When the (101) SrGa₆ surface (space group P4/nbm) (7.2 Å thick film) is calculated with DFT-r2SCAN (remark: doubtful: the cells may differ in a second way, such as a distortion that only some of them made, so their differences needn't come from the stated change), the specific surface energy is 0.89 J/m². We ran SOGGA on the (010) surface of CuSbS (space group Pnma) (7.9 Å film) (remark: doubtful: it includes the strain energy of another functional's geometry) and found that its specific surface energy is 0.47 J/m².